First-principles data

Compound; Symmetry; Case; Theory; Result
wurtzite AlSb; P63mc; (11-20) surface, 4.4 Å film; GGA-PBE; "mean distance to the closest neighbouring atom 2.645 angstrom; vertical distance between the film's topmost and bottommost nuclei 2.733 angstrom; shortest interatomic distance 2.645 angstrom"
orthorhombic Ta2NbCN2; Amm2, no. 38; (010)-oriented surface, 4.6 Å thick film; DFT-LDA; E_vac − EF 4.63 eV